Calculated properties

- InAl4Sb5 (Cm): SCAN (remark: doubtful: it includes the strain energy of another functional's geometry) formation energy -0.20 eV atom⁻¹
- ScGeSbTe$_4$ (I$\bar{4}$m2, #119): rev-vdW-DF2 (remark: doubtful: it includes the strain energy of another functional's geometry) formation energy -0.36 eV atom⁻¹
- Cs$_2$Au$_2$I$_3$Cl$_3$ (Fmm2, #42): LDA (remark: doubtful: it includes the strain energy of another functional's geometry) formation energy -1.05 eV atom⁻¹
- CdZn$_3$O$_4$ (I$\bar{4}$2m, #121): TPSS formation energy -1.30 eV atom⁻¹
- chalcopyrite CuGaS$_2$, relaxed from I$\bar{4}$2d: r2SCAN formation energy -0.73 eV atom⁻¹
- TaPtTe$_4$ (P2/m, #10): r2SCAN (remark: doubtful: it includes the strain energy of another functional's geometry) formation energy -0.29 eV atom⁻¹
- Cu$_3$V$_2$CoO$_6$ (C2, #5): PBE+U formation energy -1.63 eV atom⁻¹
- PtNiGeSi (Pmc21): LAK (remark: doubtful: it includes the strain energy of another functional's geometry) formation energy -0.34 eV atom⁻¹